Compound & System & Theory & Remark & Core-level Ir 4f7/2 binding energy (from the Fermi level, calibrated to one measured line) [eV] & Core-level Ir 4f7/2 binding-energy shift (relative to the substrate's own line) [eV] \\
\hline
pristine iridium (111) substrate & surface Ir atom (bonded to 9 Ir, and to N of the adsorbate; 0.1 Å above the adsorbate-free surface's top heavy atom) beside intact adsorbed MeNH2, θ = 0.98 nm⁻² & RPBE ΔSCF on r²SCAN+rVV10 geometries & its lab check passed, but had no case like this & 60.72 & -0.09 \\